the reaction CH3NH* → CH3N* + H* on Al/Ni-terminated NiAl(110) | optB88-vdW//rev-vdW-DF2 (remark: not checked against measurements) | ΔE_rxn (species adsorbed separately): -0.26 eV
amorphous InGaZnO4 with 6.9 OH per nm², surface Ga atom (bonded to 3 O, and to F of the adsorbate; 1.3 Å below the adsorbate-free surface's top heavy atom) beside reacted F2 (split into F (on Ga and Zn) and F (on Ga)), coverage 0.86 per nm² | HSE06 ΔSCF on r2SCAN+rVV10 geometries (remark: its lab check passed, but had no case like this; one small patch, and a learned potential made the glass; the surface is metastable, as it has a lower form; its calibration, in a metal, may not carry over; other products may be lower) | EB(Ga 2p3/2) (adsorbate-free surface E_vac = 0, calibrated to one experimental line): 1122.67 eV
WOBr on W(110) | rev-vdW-DF2 (remark: this method missed its lab check) | surface binding energy of the adsorbate, Eb (negative if bound): -6.75 eV | E_form using solid W and HBr, H2O and H2 gases as references: -2.72 eV
F-substituted anatase TiO2(101), with 0.9 O/nm² of the initially bare surface replaced by 2 F per O, reaction O(surface) + F2(g) → 2 F(surface) + 1/2 O2(g), 1.16 nm² surface cell | r2SCAN+rVV10 (remark: not checked against measurements) | mean reaction energy between zero coverage and this coverage: -4.69 eV
crystalline CuCl (F-43m), etch reaction CuCl(s) + CNCH3(g) → CuCl(CNCH3)(g) | rev-vdW-DF2//r2SCAN+rVV10 (remark: only r2SCAN+rVV10 has a lab check's verdict) | energy change of the overall reaction per etched atom: -0.31 eV
B in place of one W atom 1.2 Å below the Si-terminated tetragonal WSi2(112) surface, B relaxes off the site | BEEF-vdW on rescaled rev-vdW-DF2 geometries (remark: the same calculation in rev-vdW-DF2 missed its lab check on pure metals; metastable, as a structure with a displaced host atom lies lower) | ΔE for host + BH3(g) → host with B in place of one W + 3/2 H2(g) + W(s): 2.71 eV | seg. energy (ref. like site at depth 5.1 Å, negative favors this site): -1.00 eV
an isolated pair of neutral K and Ru atoms, lowest electronic state found, positive if the Ru end is positive | scalar-relativistic r2SCAN | μ at 2 Å separation: -3.89 D | μ at 2.2 Å separation: -5.99 D | μ at 2.4 Å separation: -6.24 D | μ at 2.6 Å separation: -6.48 D
isolated Li atom on suspended single-layer h-BN with a V_B defect whose 3 nearest-neighbour atoms are replaced by O | rev-vdW-DF2 on r2SCAN+rVV10 geometries (remark: not checked against measurements) | through-sheet diffusion barrier from where the atom lands: 0.85 eV